With HSE06, we obtain for B-site zinc with a neighboring hydrogen adatom in a substrate-free single layer of h-BN (remark: such sites, shapes and spins missed their lab check) a nearest-neighbor distance of the Zn atom (to N) in the 0 charge state of 1.83 Å, a Bader charge on Zn (q = 0) of 1.15 e, a nearest-neighbor distance of the H atom (to N) in the 0 charge state of 1.01 Å, a Bader charge on H (q = 0) of 0.42 e, a total magnetic moment (spin only) in charge state -1 of 1 μ_B and a nearest-neighbor distance of the Zn atom (to N) in the -1 charge state of 1.98 Å.